First-principles data

Ti2Ir3Sn2 (R3m) by optB88-vdW (remark: doubtful: it includes the strain energy of another functional's geometry) -> formation energy from the elements -0.43 eV atom⁻¹
V3Se2S2 (Cm) by RPA@PBEsol (remark: doubtful: it includes the strain energy of another functional's geometry) -> formation energy from the elements -1.03 eV atom⁻¹
Ti10PdPt (C2/m) by r²SCAN -> formation energy from the elements -0.28 eV atom⁻¹
Ti2VC2 (C2/m) by PET-OMAD-S (machine-learned potential) -> formation energy from the elements -0.74 eV atom⁻¹
Li2HfBr6 (P-31m) by TM (remark: doubtful: it includes the strain energy of another functional's geometry) -> formation energy from the elements -1.70 eV atom⁻¹
VPd2Cu (P4/mmm) by DFT-LDA (remark: doubtful: it includes the strain energy of another functional's geometry) -> formation energy from the elements -0.19 eV atom⁻¹
Ta2Pd4Au3 (C2/m) by r²SCAN -> formation energy from the elements -0.34 eV atom⁻¹
NaLi3B4C4 (P-6m2) by WC (remark: doubtful: it includes the strain energy of another functional's geometry) -> formation energy from the elements -0.26 eV atom⁻¹
La2Pt2Si3Ge (Amm2) by GGA-PBEsol -> formation energy from the elements -1.08 eV atom⁻¹
Sc3RhGaAl2Ge2 (Amm2) by HSE -> formation energy from the elements -0.97 eV atom⁻¹
Mn3FeB2C2 (Pm) by HSE -> formation energy from the elements 0.14 eV atom⁻¹
Co10Ni5Pt (Immm) by r²SCAN -> formation energy from the elements -0.03 eV atom⁻¹
Sc4Mn4Si3Ge (Pm) by MACE-MPA-0 (machine-learned potential) -> formation energy from the elements -0.63 eV atom⁻¹
In10Sn4Bi (I4/m) by GGA-PBEsol -> formation energy from the elements 0.07 eV atom⁻¹
SrCa3Au2O4Cl2 (Pm) by SevenNet-l3i5 (machine-learned potential) -> formation energy from the elements -2.13 eV atom⁻¹
Au2Cu2Al3InTe8 (C2) by GGA-PBEsol -> formation energy from the elements -0.24 eV atom⁻¹